Cs2CoMnF6 [I4/mmm] | r2SCAN+rVV10 | computed minimum direct band gap 1.58 eV
Al3AsO6 [P21/m] | r2SCAN+rVV10 | computed band gap 4.0 eV
Hg2AuS2F [P21] | r2SCAN+D4 | magnetic moment per atom 0.0 μ_B/atom
Cd3GaSb3 [Pca21] | r2SCAN+rVV10 | formation energy per atom -0.1 eV/atom
Tl2CuMnFeS4 [P4222] | a test of r2SCAN+rVV10's magnetic order (no splitting calculated) | average altermagnetic spin splitting (HSE06) 0.000 eV
W4B2C3 [R-3m] | r²SCAN | magnetic moment per atom 0.0 μ_B/atom
Eu2(PO4)Cl [R3m] | r2SCAN+rVV10 | computed band gap 1.1 eV
RhVO4H [P2/m], double counting: following, kelvin: 600 | PBEsol+DMFT at 600 K, paramagnetic | paramagnetic DMFT band gap 0.0 eV | ratio of the DMFT effective mass to the band mass 3.0 | γ_DMFT per f.u. 43.2 mJ/(mol K²) | largest long-time local moment (z component, paramagnetic DMFT) 0.9 μ_B | maximum instantaneous local moment along a single axis (DMFT) 1.56 μ_B